First-principles data

monoclinic Zn₂HgSe₃ (Cc, no. 9) by r²SCAN and r²SCAN+rVV10 (remark: signs depend on the cell's orientation) → electrons' part of the Pockels coefficient (r33) -4.45 pm/V, electrons' part of the Pockels coefficient (r21) -3.14 pm/V, electrons' part of the Pockels coefficient (r62) -3.16 pm/V, electrons' part of the Pockels coefficient (r23) 2.23 pm/V, electrons' part of the Pockels coefficient (r11) 3.26 pm/V, electrons' part of the Pockels coefficient (r51) 2.19 pm/V
monoclinic TaMgLaSrO₆ (Pc, no. 7) by DFT-r2SCAN (remark: signs depend on the cell's orientation) → electrons' part of the Pockels coefficient (r42) -0.61 pm/V, electrons' part of the Pockels coefficient (r23) -0.60 pm/V, electrons' part of the Pockels coefficient (r13) 0.48 pm/V, electrons' part of the Pockels coefficient (r51) 0.50 pm/V, electrons' part of the Pockels coefficient (r11) -0.35 pm/V, electrons' part of the Pockels coefficient (r31) 0.24 pm/V